Calculated properties

Crystal & Space group & Theory & Result \\
\hline
Ir$_{2}$Hg$_{5}$ & C2/m, monoclinic & HSE & Debye temperature derived from elastic moduli 155.8 K \\
Hf$_{4}$Ir$_{4}$Bi$_{3}$Sb & P$\bar{4}$3m, cubic & HSE & theoretical bandgap 0.50 eV \\